{"compound": "Al₂AsSb", "space_group": "R3m", "system": "neutral interstitial hydrogen, 28-atom cell", "method": "revTPSS", "computed widest band gap in the vicinity of the Fermi level [eV]": 0.784, "computed gap between the highest occupied and lowest unoccupied levels [eV]": 0.000}
{"compound": "Ge₃Si₃N₈", "space_group": "R3", "system": "neutral germanium vacancy, 28-atom cell", "method": "GGA-PBEsol", "computed widest band gap in the vicinity of the Fermi level [eV]": 2.373, "computed gap between the highest occupied and lowest unoccupied levels [eV]": 0.000}
{"compound": "SnGeO₄", "space_group": "Cmmm", "system": "neutral tin vacancy, 24-atom cell", "method": "r2SCAN+rVV10", "computed widest band gap in the vicinity of the Fermi level [eV]": 0.889, "computed gap between the highest occupied and lowest unoccupied levels [eV]": 0.000}
{"compound": "sodium hydroxide", "space_group": "Pbcm", "method": "revPBE", "computed widest band gap in the vicinity of the Fermi level [eV]": 3.760, "computed gap between the highest occupied and lowest unoccupied levels [eV]": 3.760}